## Ag2Mg (001) in Immm, 13.3 Å thin film
DFT-LDA results
work function: 4.56 eV

## SnCuO2 in P4mm
DFT-LDA results
volume: 14.8 Å³/atom

## ordered Ge0.75Si0.25 in P3m1, neutral germanium-on-silicon antisite defect (site 2 of 2), supercell size: 32 atoms, chemical potential limit: Si-rich
RPBE results
remark: doubtful: it includes the strain energy of another functional's geometry
formation energy: -0.06 eV

## stishovite (SiO2) in P42/mnm, neutral Si vacancy, 24-atom cell, Si-rich
r2SCAN+rVV10 results
remark: doubtful: it includes the strain energy of another functional's geometry
formation energy: 15.14 eV

## TaScB4 in Pmmm, neutral scandium-on-tantalum antisite defect, biaxially strained by -1.5% in the (001) plane ({10-10} in parent hexagonal indices), supercell of 24 atoms
GGA-PBE results
density of states within about 0.4 eV of the Fermi level: 0.149 states/eV per atom

## La8O4SeS7 in Pm
GGA-PBE results
remark: doubtful: it includes the strain energy of another functional's geometry
energy of mixing from La2OS2 and La2OSe2 in the Pnma structure: 0.024 meV/atom

## rock salt SrSe, chlorine on the selenium site, 1 in every 16 substituted
GGA-PBE results
remark: doubtful: it includes the strain energy of another functional's geometry
substitution energy: 0.61 eV

## NiFe3B4 in Imm2
GGA-PBEsol results
density of states within about 0.4 eV of the Fermi level: 0.587 states/eV per atom
spin polarisation near the Fermi level: -48.73 %
largest spin moment on one atom: 1.344 μB

## PdMnGe, (10-10) thin film, roughly 10 Å in thickness, outermost Pd sites occupied by Pt
DFT-LDA results
work function: 5.03 eV

## Ti2CrWC4 in R-3m
r²SCAN results
remark: doubtful: it includes the strain energy of another functional's geometry
formation energy: -0.47 eV/atom

## Ga4Al2As5Sb in Pm, Ge substituting for Sb, 1 in 4
PBEsol+D3(BJ) results
calculated gap between filled and empty levels: 0.000 eV

## SnGeSeTe in R3m
GGA-PBEsol results
elastic constant C33: 56.37 GPa
elastic constant C44: 40.76 GPa
Poisson's ratio (Hill average): 0.226
longitudinal speed of sound in a polycrystal: 3.679 km/s
transverse speed of sound in a polycrystal: 2.189 km/s
elastic Debye temperature: 242.9 K

## ordered Zr0.5Ti0.5Se2 in P2/m, free-standing 2D crystal, 2L
PBE+D3(BJ) results
mean distance to the nearest neighbour: 2.587 Å
height between the outermost atoms: 9.212 Å
mean spacing of the layers: 5.990 Å

## ordered Zn0.75Cd0.25S in P-43m
PBEsol+D3(BJ) results
elastic Debye temperature: 298.4 K

## HfTiO4 in C2/m, (110) surface, 3.6 Å film
MACE-MPA-0 (machine-learned potential) results
surface energy: 0.48 J/m2

## WTaSi2C4 in P3m1, boron on the carbon site (next to 3 Si and 1 Ta), 1 in every 16 substituted
GGA-PBE results
density of states within about 0.4 eV of the Fermi level: 0.360 states/eV per atom

## Cd2ZnF2Br4 in I4/mmm
PET-MAD-S 1.6 (machine-learned potential) results
bulk modulus: 32 GPa

## ordered Mg0.2Zn0.8S (100) in I-4, 8.6 Å thin film
GGA-PBEsol results
mean distance to the nearest neighbour: 2.222 Å
distance between the film's outermost nuclei: 8.329 Å
shortest distance between two atoms: 2.123 Å

## C15 YIr2 in Fd-3m, neutral Y vacancy, 24-atom cell
GGA-PBE results
remark: doubtful: the average over energy may be far from the value at the Fermi level itself, and can even change the other way
density of states within about 0.4 eV of the Fermi level: 0.765 states/eV per atom

## ordered AlSb0.25P0.25As0.5 in Pm
PET-OMAD-S (machine-learned potential) results
bulk modulus: 65 GPa

## MgZnSnSe4 in Aem2
GGA-PBEsol results
formation energy: -0.64 eV/atom

## Cs3Rb3Cl3IBr2 in Cmm2, (010) surface, 8.7 Å film
GGA-PBE results
remark: doubtful: it includes the strain energy of another functional's geometry
surface energy: 0.19 J/m2

## ilmenite-type ZnGeO3, neutral zinc-on-germanium antisite defect, 40-atom host supercell
AM05 results
remark: doubtful: a missing or small moment may come from starting with too little spin, or none
net spin moment of the cell: 0.000 μB
largest spin moment on one atom: 0.000 μB

## AuCu3-type Pd3La, neutral palladium self-interstitial, supercell size: 32 atoms, chemical potential limit: Pd-rich
GGA-PBEsol results
formation energy: 0.27 eV

## MgCa3Se4 in Pm-3m
DFT-LDA results
hole mass (harmonic mean over directions): 0.317 m_e
shear modulus (Hill average): 37.06 GPa
Young's modulus (Hill average): 91.45 GPa
highest zone-centre vibration of the computed cell: 229.2 cm⁻¹
energy of mixing from MgSe and CaSe in the Fm-3m structure: 33.76 meV/atom
Poisson's ratio (Hill average): 0.234

## Ag3Zn in P6_3/mmc
r²SCAN results
lattice constant a: 5.723 Å
lattice constant c: 4.650 Å

## Cu3Au-type MnNi3 (111), 8.1 Å thin film
revPBE results
density of states within about 0.2 eV of the Fermi level: 1.164 states/eV per atom
spin polarisation near the Fermi level: -11.01 %
largest spin moment on one atom: 3.439 μB

## SiC (100) in C2/m, 14.9 Å thin film
r²SCAN results
electron affinity: 3.50 eV
lab value: SiC (4H, P63mc): electron affinity = 3.6 eV (300 K)

## Pt2SnTe6 in P-3m1, neutral tin-on-platinum antisite defect, 36-atom host supercell
GGA-PBE results
mean outward shift of the defect site's first shell of neighbours: 0.220 Å
largest shift of a host atom: 0.228 Å

## MoSTe in R3m, free-standing 2D crystal, 3L
r²SCAN results
calculated band gap: 0.00 eV

## Al2Ba3Si2 (010) in Immm, 5.1 Å thin film
r²SCAN results
density of states within about 0.2 eV of the Fermi level: 0.954 states/eV per atom

## β-BiAsO4 (001), 8.9 Å thin film
RPBE results
remark: doubtful: it includes the strain energy of another functional's geometry
surface energy: 0.26 J/m2